Simulation summary

When the complex formed by substitutional P on the Si site and a H interstitial defect in 3C-silicon carbide (3C polytype, charge +1, spin 1/2, about C3v symmetry, nucleus: C with 4 Si at 1.86 to 1.89 Å, 4.37 Å from the atom with the most spin, mean of 3 alike) is calculated with PBEsol on HSE06 geometries (remark: this charge is never the stable one), the isotropic ¹³C hyperfine coupling constant is 24.9 MHz, the dipolar part of the ¹³C hyperfine interaction, (A∥ − A_iso)/2 is 1.51 MHz and the N↑ − N↓ in the atom's Voronoi cell is 0.018 electrons.

We ran HSE on S on C's site next to a vacancy of C in C (Fd-3m) (charge -1, spin 1/2, about D3d symmetry, nucleus: C with 4 C at 1.54 to 1.56 Å, 4.42 Å from the atom with the most spin, mean of 6 alike) and found that its isotropic ¹³C hyperfine coupling constant is 7.67 MHz, its dipolar part of the ¹³C hyperfine interaction, (A∥ − A_iso)/2 is 1.08 MHz, its N↑ − N↓ in the atom's Voronoi cell is 0.009 electrons, its s contribution to the site's PAW-sphere spin magnetisation is 0.001 electrons and its PAW-sphere p spin population of the atom is 0.004 electrons.

When C on Al's site next to Ga on Al's site in α-Al2O3 (R-3c) (charge +3, spin 1, about C1 symmetry, nucleus: C with 3 O at 1.29 to 1.30 Å, part of the defect, 2.85 Å from the atom with the most spin) is calculated with PBEsol on HSE06 geometries, the isotropic ¹³C hyperfine coupling constant is -0.29 MHz, the dipolar part of the ¹³C hyperfine interaction, (A∥ − A_iso)/2 is 0.41 MHz and the N↑ − N↓ in the atom's Voronoi cell is 0.001 electrons.

When the complex formed by substitutional C on the N site and substitutional C on the N site in wurtzite aluminum nitride (No. 186) (charge +3, spin 1/2, about Cs symmetry, nucleus: C with 1 C at 1.34 Å and 2 Al at 2.05 to 2.24 Å, part of the defect and with the most spin) is calculated with HSE, the isotropic ¹³C hyperfine coupling constant is 24.1 MHz, the dipolar part of the ¹³C hyperfine interaction, (A∥ − A_iso)/2 is 31.0 MHz, the N↑ − N↓ in the atom's Voronoi cell is 0.334 electrons, the s contribution to the site's PAW-sphere spin magnetisation is 0.009 electrons and the PAW-sphere p spin population of the atom is 0.158 electrons.

When the complex formed by substitutional C on the O site and substitutional Ta on the Hf site in monoclinic hafnia (No. 14) (charge 0, spin 1/2, on the O site with 4 Hf at a mean 2.20 Å, about C1 symmetry, nucleus: C with 1 Ta at 2.03 Å and 3 Hf at 2.25 to 2.34 Å, part of the defect and with the most spin) is calculated with HSE (remark: this charge is never the stable one), the isotropic ¹³C hyperfine coupling constant is 29.2 MHz, the dipolar part of the ¹³C hyperfine interaction, (A∥ − A_iso)/2 is 57.6 MHz, the N↑ − N↓ in the atom's Voronoi cell is 0.692 electrons, the s contribution to the site's PAW-sphere spin magnetisation is 0.016 electrons and the PAW-sphere p spin population of the atom is 0.337 electrons.

When the complex formed by substitutional C on the O site and substitutional La on the Zr site in baddeleyite (zirconium dioxide) (charge 0, spin 1/2, on the O site with 4 Zr at a mean 2.21 Å, about C1 symmetry, nucleus: C with 1 O at 1.39 Å, 3 Zr at 2.15 to 2.54 Å and 1 La at 2.57 Å, part of the defect and with the most spin) is calculated with r2SCAN on HSE06 geometries (remark: in a test radical the isotropic part was over 25% off the all-electron value), the isotropic ¹³C hyperfine coupling constant is 84.5 MHz and the dipolar part of the ¹³C hyperfine interaction, (A∥ − A_iso)/2 is 55.8 MHz.